At the HSE06 level, a neutral Ca interstitial in SrCa2Zn2Si2 (R-3m) (28-atom cell) shows a mean density of states in a window of roughly ±0.4 eV centred on EF of 0.324 states/eV per atom.

At the HSE06 level, a substitutional gold impurity at the yttrium site in cubic YB6 (#221) (1/4 substitution) shows a mean density of states in a window of roughly ±0.4 eV centred on EF of 0.098 states/eV per atom.

According to GGA-PBEsol, a neutral interstitial carbon atom in monoclinic Mg3IrZn8 (#8) (36-atom host supercell) has a mean density of states in a window of roughly ±0.4 eV centred on EF of 0.248 states/eV per atom.

According to r²SCAN+rVV10, TaWCr2 (P4/mmm) has a mean density of states in a window of roughly ±0.4 eV centred on EF of 0.592 states/eV per atom.

At the GGA-PBEsol level, a neutral nitrogen vacancy defect (next to 3 Sc and 3 Zr) in trigonal Sc3ZrSn2N2 (#156) (32-atom host supercell) shows a mean density of states in a window of roughly ±0.4 eV centred on EF of 0.438 states/eV per atom.

According to HSE06, a substitutional tin impurity at the aluminum site (next to 8 Al and 4 W) in tetragonal W2RuAl5 (#123) (1/20 substitution) has a mean density of states in a window of roughly ±0.4 eV centred on EF of 0.418 states/eV per atom.

At the HSE06 level, a two-dimensional (2D) nanosheet of TaMo3S4Se4 shows a mean density of states in a window of roughly ±0.4 eV centred on EF of 0.195 states/eV per atom.

At the HSE06 level, a neutral Ti-on-Hf antisite in Hf3Zr3TiN8 (R-3m) (30-atom cell) shows a mean density of states in a window of roughly ±0.4 eV centred on EF of 0.190 states/eV per atom.

At the GGA-PBEsol level, a neutral nickel vacancy defect in hexagonal YPt3Ni2 (#191) (36-atom host supercell) shows a mean density of states in a window of roughly ±0.4 eV centred on EF of 0.875 states/eV per atom.

At the GGA-PBEsol level, a substitutional cadmium impurity at the indium site in tetragonal Ca2PdIn (#123) (1/8 substitution) shows a mean density of states in a window of roughly ±0.4 eV centred on EF of 0.521 states/eV per atom.

At the LDA level, cubic Laves phase TiCo2 shows a mean density of states in a window of roughly ±0.4 eV centred on EF of 1.343 states/eV per atom.

According to GGA-PBEsol, cubic Sc3ZrO (#221) has a mean density of states in a window of roughly ±0.4 eV centred on EF of 1.222 states/eV per atom.

At the r²SCAN level, trigonal BaSr2Fe3O9 (#164) shows a mean density of states in a window of roughly ±0.4 eV centred on EF of 0.160 states/eV per atom, a DOS spin polarization near EF of 22.21 %, a maximum atom-resolved spin moment of 3.357 μB and an alloy formation enthalpy from the Pm-3m parent compounds BaFeO3 and SrFeO3 of 6.602 meV atom⁻¹.

According to r²SCAN+SOC, La2ScRh4P3 (P-4m2) has a mean density of states in a window of roughly ±0.4 eV centred on EF of 0.544 states/eV per atom.

According to GGA-PBEsol, a substitutional iron impurity at the platinum site (site 3 of 5) in tetragonal Rh3Pt12Cu (#123) (doped with 8.33% iron) has a mean density of states in a window of roughly ±0.4 eV centred on EF of 1.274 states/eV per atom, a DOS spin polarization near EF of -1.13 %, a total spin moment per cell of 4.224 μB and a maximum atom-resolved spin moment of 3.155 μB.

According to GAM, Sc4SbTe3 (Cmmm) has a mean density of states in a window of roughly ±0.4 eV centred on EF of 0.670 states/eV per atom.

At the HSE06 level, cubic MgRuIrSn (#216) shows a mean density of states in a window of roughly ±0.4 eV centred on EF of 0.234 states/eV per atom.

At the rev-vdW-DF2 level, a substitutional gold impurity at the palladium site in 1T-PdTe2 (1/9 substitution) shows a mean density of states in a window of roughly ±0.4 eV centred on EF of 0.505 states/eV per atom.

According to GGA-PBEsol, a neutral niobium vacancy defect (17-fold site) in hexagonal Nb5BGe3 (#193) (36-atom host supercell) has a mean density of states in a window of roughly ±0.4 eV centred on EF of 0.463 states/eV per atom.

According to HSE06, a neutral nitrogen vacancy defect (site 4 of 5) in trigonal In5GaN5Sb (#156) (36-atom host supercell) has a mean density of states in a window of roughly ±0.4 eV centred on EF of 0.114 states/eV per atom.

At the GGA-PBEsol level, a substitutional cobalt impurity at the nickel site (site 3 of 3) in monoclinic Sc3Ni7B2 (#12) (1/21 substitution) shows a mean density of states in a window of roughly ±0.4 eV centred on EF of 0.572 states/eV per atom.

At the HSE06 level, a neutral hafnium vacancy defect in hexagonal HfTaPd6 (#194) (48-atom host supercell) shows a mean density of states in a window of roughly ±0.4 eV centred on EF of 0.239 states/eV per atom.

According to r²SCAN+rVV10, a substitutional cobalt impurity at the arsenic site in cubic Ag3AsO4 (#218) (1/4 substitution) has a mean density of states in a window of roughly ±0.4 eV centred on EF of 0.292 states/eV per atom, a DOS spin polarization near EF of -9.51 %, a total spin moment per cell of 5.974 μB and a maximum atom-resolved spin moment of 2.964 μB.

At the r²SCAN+SOC level, Ru substituting for Ir in Ca2Ir2GaAl (C2/c) (1 in 8) shows a mean density of states in a window of roughly ±0.4 eV centred on EF of 0.403 states/eV per atom.

According to r²SCAN+D3(BJ), Sb substituting for Se in NbSn3S7Se (P3m1) (1 in 4) has a mean density of states in a window of roughly ±0.4 eV centred on EF of 0.181 states/eV per atom.

According to HSE06, a substitutional magnesium impurity at the aluminum site in Cr3Si-type Nb3Al (1/16 substitution) has a mean density of states in a window of roughly ±0.4 eV centred on EF of 0.883 states/eV per atom.

At the GGA-PBEsol level, neutral indium on the palladium site in tetragonal CaPd2In7 (#139) (30-atom host supercell) shows a mean density of states in a window of roughly ±0.4 eV centred on EF of 0.348 states/eV per atom.

At the r²SCAN level, tetragonal V2Pd5Au (#139) (remark: not the ground state) shows a mean density of states in a window of roughly ±0.4 eV centred on EF of 0.665 states/eV per atom, a DOS spin polarization near EF of 64.79 %, a maximum atom-resolved spin moment of 1.930 μB and an alloy formation enthalpy from the Pm-3m parent compounds VPd3 and VAu3 of -34.78 meV atom⁻¹.

At the r²SCAN level, neutral iron on the cobalt site in hexagonal Fe2CoNi (#187) (36-atom host supercell) shows a mean density of states in a window of roughly ±0.4 eV centred on EF of 0.876 states/eV per atom, a DOS spin polarization near EF of -69.27 %, a total spin moment per cell of 71.48 μB and a maximum atom-resolved spin moment of 2.942 μB.

According to r²SCAN, a substitutional hafnium impurity at the zirconium site in tetragonal YZrCo2 (#123) (1/8 substitution) has a mean density of states in a window of roughly ±0.4 eV centred on EF of 0.472 states/eV per atom, a DOS spin polarization near EF of 35.67 %, a total spin moment per cell of 10.9 μB and a maximum atom-resolved spin moment of 1.339 μB.

At the TASK level, a substitutional carbon impurity at the nitrogen site (site 8 of 8) in trigonal W3Mo3Cr2N8 (#156) (doped with 4.17% carbon) shows a mean density of states in a window of roughly ±0.4 eV centred on EF of 0.441 states/eV per atom.

According to LDA, Cl substituting for S in Sc4ZnS2 (P21/m) (1 in 8) has a mean density of states in a window of roughly ±0.4 eV centred on EF of 0.718 states/eV per atom.